Computed values

Within r²SCAN+rVV10, the reaction NiCp2 → C10H9Ni* + H* (by C-H scission; NiCp2 = bis(cyclopentadienyl)nickel) at a full inhibitor layer of aniline (bound by aniline → C6H6N* + ½ H2; 1.9 per nm²), less one molecule per cell, on bare Ru(0001) surface (cell footprint 1.57 nm²) (remark: not checked against measurements; a higher saddle may lie on the way) is found to have an apparent barrier (transition state vs. separated reactants) of -2.93 eV, a reaction barrier from the adsorbed state of 0.36 eV and a ΔETS, inhibited minus uninhibited surface, each at its best site of 0.81 eV.